bare TiN(100), reaction Ru(EtCp)(dmpd) → Ru(EtCp)* + dmpd* (Ru(EtCp)(dmpd) = (2,4-dimethylpentadienyl)(ethylcyclopentadienyl)ruthenium), 1.16 nm² cell | RPBE//r²SCAN+rVV10 (remark: r2SCAN+rVV10 missed its lab check on barriers; a higher saddle may lie on the way; crowded by its periodic images) | transition-state level, with the zero of energy at the separated reactants: 2.89 eV
bare Ru(0001) surface, reaction Hf(NMe2)4 → Hf(NMe2)3* + NMe2* (Hf(NMe2)4 = tetrakis(dimethylamido)hafnium) at a full inhibitor layer of butanethiol (bound by BuSH → C4H9S* + ½ H2; 5.7 per nm²), lateral cell area: 1.57 nm² | r²SCAN+rVV10 (remark: not checked against measurements; a surface atom is drawn up, over an unknown barrier; from a constrained structure, not a true saddle) | transition-state level, with the zero of energy at the separated reactants: 6.46 eV | activation energy from the adsorbed state: 7.04 eV | change in transition-state energy due to the inhibitor (inhibited − uninhibited, most favorable site on each): 9.66 eV